Crystal	Case	Functional	Remark	Hill-averaged bulk modulus [GPa]	G_VRH [GPa]
vacancy-compensated Pb-doped Pca2₁ Hf0.5Zr0.5O2, Pb on 6.25% of cation sites and vacancies on 3.12% of O sites	σ = 0, single SQS configuration, Hf15Zr15Pb2O62	PBEsol	not checked against measurements	183	95
polar orthorhombic (Pca21) ZrO2 with K on 6.25% of the cation sites and compensating vacancies on 4.69% of the O sites	stress-free, one quasi-random Zr30K2O61 cell	r²SCAN	not checked against measurements; a more distorted form of the stress-free polar phase is lower	179	88
polar orthorhombic (Pca21) ZrO2 with Al on 12.5% of the cation sites and compensating vacancies on 3.12% of the O sites, with the dopants filling adjacent cation planes in turn, normal to the polar phase's b axis	Zr28Al4O62 supercell, cell shape and volume relaxed to zero stress	r²SCAN	not checked against measurements; the polar phase is strongly distorted	186	77
Si- and Sn-codoped o-HfO2 (Pca2₁), Si at 3.12% and Sn at 3.12% of the cation sublattice	σ = 0, single SQS configuration, Hf30SiSnO64	r2SCAN+rVV10	not checked against measurements	191	104
ZrO2 (Pca2₁) doped with Ti at 25% of the cation sublattice	σ = 0, single SQS configuration, Zr24Ti8O64	r2SCAN+rVV10	not checked against measurements; uncertain, as one strain is very soft	86	64
vacancy-compensated B-doped Pca2₁ Hf0.5Zr0.5O2, B on 6.25% of cation sites and vacancies on 1.56% of O sites	σ = 0, single SQS configuration, Hf15Zr15B2O63	r²SCAN	not checked against measurements; uncertain, as one strain is very soft	191	86
vacancy-compensated Al-doped Pca2₁ HfO2, Al on 6.25% of cation sites and vacancies on 1.56% of O sites	σ = 0, single SQS configuration, Hf30Al2O63	r2SCAN+rVV10	not checked against measurements	202	94
t-phase (P42/nmc) ZrO2 with Ca dopants on 3.12% of cation sites and both compensating (1.56%) and uncompensated (3.12%) vacancies on the O sublattice	σ = 0, single SQS configuration, Zr31CaO61	r2SCAN+rVV10	not checked against measurements	189	71
ZrO2:Al,V (6.25 and 6.25 cat%, respectively) in the monoclinic P21/c phase	σ = 0, single SQS configuration, Zr28Al2V2O64	r2SCAN+rVV10	not checked against measurements	195	81
monoclinic (P21/c) ZrO2 with Yb on 12.5% of the cation sites and compensating vacancies on 3.12% of the O sites	stress-free, one quasi-random Zr28Yb4O62 cell	r2SCAN+rVV10	not checked against measurements	165	87
Y- and Ta-codoped o-ZrO2 (Pca2₁), Y at 3.12% and Ta at 3.12% of the cation sublattice	σ = 0, single SQS configuration, Zr30YTaO64	PBEsol	not checked against measurements	205	102
Pca21-phase ZrO2 doped with 6.25% Al and 6.25% Ga (cation-site basis) and containing 3.12% compensating O vacancies (O-site basis)	σ = 0, single SQS configuration, Zr28Al2Ga2O62	r2SCAN+rVV10	not checked against measurements; the polar phase is strongly distorted	187	76
vacancy-compensated Mg-doped Pca2₁ HfO2, Mg on 3.12% of cation sites and vacancies on 1.56% of O sites	σ = 0, single SQS configuration, Hf31MgO63	PBEsol	not checked against measurements	213	106
In- and Nb-codoped o-HfO2 (Pca2₁), In at 3.12% and Nb at 3.12% of the cation sublattice	σ = 0, single SQS configuration, Hf30InNbO64	LDA	not checked against measurements	235	118
Lu- and Ta-codoped o-HfO2 (Pca2₁), Lu at 6.25% and Ta at 6.25% of the cation sublattice	σ = 0, single SQS configuration, Hf28Lu2Ta2O64	LDA	not checked against measurements	235	118
tetragonal (P42/nmc) HfO2 with Y on 12.5% of the cation sites and compensating vacancies on 3.12% of the O sites, with the dopants filling adjacent cation planes in turn, normal to the polar phase's c axis	stress-free, Hf28Y4O62 cell	r2SCAN+rVV10	not checked against measurements; the tetragonal cell is distorted, and is tetragonal only on average	212	82
(Y,Ga):ZrO2, tetragonal P42/nmc, 6.25% Y plus 6.25% Ga cation-site substitution with compensating vacancies on 3.12% of O sites	σ = 0, single SQS configuration, Zr28Y2Ga2O62	r2SCAN+rVV10	not checked against measurements	212	75
Pca21-phase Hf0.5Zr0.5O2 doped with 6.25% Y and 6.25% Sc (cation-site basis) and containing 3.12% compensating O vacancies (O-site basis)	σ = 0, single SQS configuration, Hf14Zr14Y2Sc2O62	r²SCAN	not checked against measurements; the polar phase is strongly distorted	161	71
polar orthorhombic (Pca21) ZrO2 with Y on 6.25% of the cation sites, Ti on 3.12% of the cation sites and compensating vacancies on 1.56% of the O sites	stress-free, one quasi-random Zr29Y2TiO63 cell	LDA	not checked against measurements; uncertain, as one strain is very soft	222	99
polar orthorhombic (Pca21) Hf0.5Zr0.5O2 with Gd on 3.12% of the cation sites and F on 1.56% of the anion sites	stress-free, one quasi-random Zr16Hf15GdO63F cell	r2SCAN+rVV10	not checked against measurements	217	112
W-doped t-Hf0.5Zr0.5O2 (P42/nmc) with 6.25% of cation sites substituted and 3.12% of cation sites vacant for charge compensation	σ = 0, single SQS configuration, Zr15Hf14W2O64	r2SCAN+rVV10	not checked against measurements; the tetragonal cell is distorted, and is tetragonal only on average	175	53
Mg-doped polar orthorhombic (Pca2_1) Hf0.5Zr0.5O2 with Mg on 3.12% of cation sites, compensating vacancies on 1.56% and uncompensated vacancies on 3.12% of the O sites	σ = 0, single SQS configuration, Zr16Hf15MgO61	r2SCAN+rVV10	not checked against measurements	207	102
Hf0.5Zr0.5O2 (Pca2₁) doped with Ti at 6.25% of the cation sublattice	σ = 0, single SQS configuration, Hf15Zr15Ti2O64	HSE06	not checked against measurements	179	104
nitrogen-doped polar orthorhombic Hf0.5Zr0.5O2 (space group Pca2_1), N on 6.25% of anion sites, compensating V_O on 3.12% of O sites	σ = 0, single SQS configuration, Hf16Zr16O58N4	PBEsol	not checked against measurements	215	97
polar orthorhombic ZrO2 (space group Pca2_1) with 6.25% of the cations replaced by Y and 3.12% of the anions replaced by F	σ = 0, single SQS configuration, Zr30Y2O62F2	r2SCAN+rVV10	not checked against measurements	206	105
Sc- and Ta-codoped o-ZrO2 (Pca2₁), Sc at 3.12% and Ta at 3.12% of the cation sublattice	σ = 0, single SQS configuration, Zr30ScTaO64	r2SCAN+rVV10	not checked against measurements	210	109
HfO2 in the polar orthorhombic Pca2_1 structure doped with Si at 6.25% of cation sites and containing uncompensated O vacancies at 1.56% of O sites	σ = 0, single SQS configuration, Hf30Si2O63	HSE06	not checked against measurements	185	91
P21/c HfO2 with 12.5% Si on the cation sublattice in a layered arrangement that sequentially fills neighboring cation planes normal to the polar-phase a axis	Hf28Si4O64 supercell, cell shape and volume relaxed to zero stress	r2SCAN+rVV10	not checked against measurements	211	92
polar orthorhombic (Pca21) Hf0.5Zr0.5O2 with S on 3.12% of the anion sites	stress-free, one quasi-random Hf16Zr16O62S2 cell	r²SCAN	not checked against measurements	205	104
polar orthorhombic (Pca21) ZrO2 with Sc on 6.25% of the cation sites and Nb on 6.25% of the cation sites	stress-free, one quasi-random Zr28Sc2Nb2O64 cell	HSE06	not checked against measurements	198	106
vacancy-compensated Sm-doped Pca2₁ Hf0.5Zr0.5O2, Sm on 12.5% of cation sites and vacancies on 3.12% of O sites	σ = 0, single SQS configuration, Hf14Zr14Sm4O62	PBEsol	not checked against measurements; the polar phase is strongly distorted	198	85
Sc+Ta co-substituted Hf0.5Zr0.5O2 with the tetragonal P42/nmc structure (cation-site fractions: 6.25% Sc, 6.25% Ta)	σ = 0, single SQS configuration, Hf14Zr14Sc2Ta2O64	r2SCAN+rVV10	not checked against measurements	196	60